Computed values

With DFT (r2SCAN), we obtain for an O atom (bonded to 3 In and 1 Zn; 3.11 Å from the defect) at an O vacancy holding one H (charge -1; as H on metal; the missing O was bonded to 3 In; nearest metals In at 1.7 Å, In at 1.9 Å, In at 2.3 Å, Zn at 3.0 Å and In at 3.8 Å) in amorphous In-Zn oxide (In:Zn = 5:1) (remark: such values missed their lab check; a learned potential made the glass; it may ionize in a larger cell; metals trap two of the electrons, and in HSE06 such forms are almost never as stable as charge +1) a NQCC C_Q for ¹⁷O of -1.00 MHz and an electric field gradient asymmetry parameter of 0.83.

Calculations on an AbA–BcB–CaC–BcB–CaC–BcB-stacked 6-layer MoS2 slab (sites lettered from the bottom, anions in capitals) with r²SCAN+rVV10 (remark: not checked against measurements) yield a contribution of layer 6 from the bottom to the valence band maximum of 4 %, a conduction band minimum at K relative to the top vacuum level of -4.439 eV, a layer 1 contribution to the CBM (layers counted from the bottom) of 100 %, a layer 2 contribution to the CBM (layers counted from the bottom) of 0.00 %, a layer 3 contribution to the CBM (layers counted from the bottom) of 0.00 % and a layer 4 contribution to the CBM (layers counted from the bottom) of 0.00 %.

With harmonic transition-state theory on r²SCAN+rVV10//rev-vdW-DF2, we obtain for Si2H6* → SiH3SiH2* + H* on Rh(211) with 1.7 hfac ligands per nm² preadsorbed (1.78 nm² cell, hfac: hexafluoroacetylacetonate) (remark: the same calculation in rev-vdW-DF2 missed its lab check on clean surfaces' barriers; the layer rearranges into a higher form than its reference, and a lower one may exist; an adsorbate has partly split; an adsorbed state may be short-lived; the layer has a lower arrangement that the search missed; the search may have missed a lower arrangement of the layer; the saddle is mainly another motion than the bond's breaking; the slab's lower magnetic state isn't used) a log10 of the reverse rate constant in s⁻¹ at 300 °C, per site at unit coverages of -19.6.

Calculations on N on O's site next to interstitial H in hexagonal La2O3 in P-3m1 (charge +1, spin 1/2, on the O site with 6 La at a mean 2.73 Å, about C1 symmetry, nucleus: La with 6 O at 2.30 to 2.78 Å and 1 N at 2.78 Å, 2.78 Å from the atom with the most spin) with hybrid DFT (HSE06) (remark: this charge is never the stable one; the isotropic part lacks core polarization) yield a ¹³⁹La A-tensor principal component (smallest in magnitude) of -4.98 MHz, a principal ¹³⁹La hyperfine coupling of second-largest magnitude of -5.47 MHz and a lanthanum-139 principal hyperfine constant Azz (largest in magnitude) of 54.0 MHz.

With RPBE on rescaled r²SCAN geometries, we obtain for the point defect S(i) in Pt in No. 225 (most stable site, S taken from H2S with release of H2) (remark: not checked against measurements; run without spin, though r2SCAN would give the crystal moments; the small cell strains the interstitial, raising its energy) an E_sol (no ZPE) of 2.73 eV and a ΔE_sol (with r2SCAN ZPE correction) of 2.68 eV.

Calculations on a Ga atom (bonded to 5 O; 3.45 Å from the defect) at an O vacancy holding two H (charge +2; as one H on metal and a hydroxyl; the missing O was bonded to 3 In and 1 Ga; nearest metals In at 2.1 Å, In at 2.2 Å, Ga at 2.4 Å, In at 2.4 Å and Ga at 3.7 Å) in amorphous InGaZnO_x (In/Ga/Zn molar ratio 3/2/1) with DFT (r2SCAN) (remark: not checked against measurements; a learned potential made the glass; without the cell's charged background, about 0.2 eV higher per unit of positive charge; with the core hole its sign may differ) yield an initial-state chemical shift of the Ga 1s binding energy from its mean in the defect-free film of 0.19 eV and a Ga 1s binding energy shift without final-state effects, relative to the same atom in the absence of the defect of 0.14 eV.

With r²SCAN on r²SCAN+rVV10 geometries, we obtain for a surface Cu atom (bonded to 9 Cu, and to O of the adsorbate; 0.1 Å above the adsorbate-free surface's top heavy atom; one of 3 alike) beside the adsorbed product of the step H2O → OH* + H* (H2O dissociates at a bond to H) on clean Cu(111) (coverage 1.14 per nm²) (remark: the product may have lower forms) a ground-state Bader charge of Cu of 0.19 e, a Bader atomic charge q(Cu) in the core-hole final state, hole charge counted of 0.68 e and a range (max − min) of Cu 2p3/2 shifts over like atoms in the initial-state approximation of 0.08 eV.

Calculations on Pca2₁ HfO2 with Mg on 3.12% and Nb on 6.25% of the cation sites (stress-free, one quasi-random Hf29Nb2MgO64 cell, single domain, axis 1 the long one and 3 along the polarization as counted from fluorite) with DFT-PBEsol (remark: not checked against measurements) yield an elastic constant C11 of 375 GPa, an elastic constant C22 of 389 GPa, an elastic constant C33 of 381 GPa, an elastic constant C23 of 126 GPa, an elastic constant C13 of 111 GPa and an elastic constant C12 of 145 GPa.